| Compound | Case | Functional | Remark | log10 of the rate constant (s⁻¹) for reaction from the adsorbed state at 100 °C | log10 of the rate constant (s⁻¹) for reaction from the adsorbed state at 200 °C | log10 of the rate constant (s⁻¹) for reaction from the adsorbed state at 300 °C | log10 of the rate constant (s⁻¹) for reaction from the adsorbed state at 400 °C |
|---|---|---|---|---|---|---|---|
| α-cristobalite SiO₂(101) slab with 4.9 single Si–OH groups per square nanometer of surface | reaction O-GaMe2* + Me2NNH2 → O-GaMe(NHNMe2)* + CH4 (co-reactant's ligand exchange; following O-H* + GaMe3 → O-GaMe2* + CH4; the grafted Ga is bonded to one O and one OH of the surface), 1.63 nm² supercell | transition-state theory on RPBE//r2SCAN+rVV10 | r2SCAN+rVV10 missed its lab check on barriers | -4.5 | -1.1 | 1.1 | 2.7 |